Crystal; Space group; Case; Theory; Result
trigonal CoAg (11-20) surface; P3m1, No. 156; 6.7 Å thin film; DFT (r2SCAN); "DOS near EF (about ±0.2 eV) 0.551 states/eV per atom; degree of spin polarisation around EF -50.43 %; max. atomic spin moment ms 2.148 μB"
hexagonal Ca2Cu2PAs; P-6m2, No. 187; -; r2SCAN+D3(BJ); DOS near EF (about ±0.4 eV) 0.170 states/eV per atom